{"formula": "amorphous In-Ga-O with In:Ga = 1:2", "case": "mean spectrum of 64 random O atoms, defect-free, 1 eV broadening, energy axis calibrated against the measured ZnO peak", "xc": "r2SCAN with half a core hole", "remark": "not checked against measurements; a learned potential made the glass", "peak cross-section of the O K-edge absorption (the only peak) [Mb]": 0.93}
{"formula": "MgF2(110) slab", "case": "ligand transfer F* + TiCl4 → Cl* + TiFCl3, which hands Cl to a top Mg atom (originally bonded to 5 F), simulation cell with a 1.58 nm² cross-section parallel to the surface", "xc": "r2SCAN+rVV10", "remark": "this method missed its lab check on barriers; a higher saddle may lie on the way; no saddle was found; the ligand ends on another atom", "overall barrier (largest rise from any state to a later one, desorption included) [eV]": 1.61}
{"formula": "gas-phase silylation Ni(EtCp)2 + SiH4 → Ni(EtCp)(SiH3) + EtCpH", "case": "EtCpH: 1-ethylcyclopentadiene", "xc": "ωB97M-V//ωB97X-D3(BJ)", "remark": "not checked against measurements", "activation enthalpy at 298 K (from separated reactants, triplet path) [kJ/mol]": 164.5}
{"formula": "clean W(110)", "case": "ordered monolayer of the thiol C7H8S (R-SH → RS* + ½ H2, R = benzyl), 4.04 × 10¹⁴ molecules/cm², 2 per cell", "xc": "rev-vdW-DF2", "remark": "this kind of calculation missed its lab check; such tilts were far too large", "mean tilt of the tails from the surface normal [degrees]": 64.5}
{"formula": "zinc-blende ZnS", "case": "Cr_i center", "xc": "DD-RSH-CAM", "remark": "a lower state may be missing; less sure for a partly filled d or f shell; this method missed its lab check", "transition level above valence band (+2/+1) [eV]": 1.76, "transition level below conduction band (+2/+1) [eV]": 2.34}
{"formula": "amorphous In-Zn-O with In:Zn = 2:1", "case": "O atom (bonded to 3 In; 2.74 Å from the defect) at interstitial H (charge +1; as a hydroxyl; nearest metals In at 2.6 Å, In at 2.6 Å, In at 2.6 Å, In at 2.7 Å and Zn at 2.8 Å)", "xc": "HSE06 on r2SCAN geometries", "remark": "such values missed their lab check; a learned potential made the glass; includes a lasting rearrangement of the glass", "quadrupole coupling C_Q of ¹⁷O [MHz]": 5.20}
{"formula": "initially bare monoclinic HfO2(-111), then modified (added HBr: 10.7 per nm²)", "case": "recoil ejection of H3O from the surface, kick along the outward normal to the group H3O as a whole, which has no covalent bonds to the surface and whose O lies 1.57 Å below the highest atom, 1.31 nm² cell at 0 K", "xc": "r²SCAN", "remark": "not checked against measurements; it's an ion on the surface but leaves neutral, so this includes moving an electron", "frozen-atom removal energy (to take neutral H3O far away with every atom frozen) [eV]": 5.48}
{"formula": "cubic Y2O3", "sg": "Ia-3", "case": "Ge on Y's site next to Hf on Y's site, in its lowest form at each charge", "xc": "DD-r2SCAN", "remark": "not checked against measurements", "relaxation volume (charge 0) [Å³]": -4.1, "slope of the formation energy with tensile biaxial strain in the (001) plane (charge 0, minimum over orientations) [meV/%]": -27, "slope of the formation energy with tensile biaxial strain in the (001) plane (charge 0, maximum over orientations) [meV/%]": 89, "slope of the formation energy with tensile strain under uniaxial stress along [110] (charge 0, minimum over orientations) [meV/%]": -24, "slope of the formation energy with tensile strain under uniaxial stress along [110] (charge 0, maximum over orientations) [meV/%]": 75}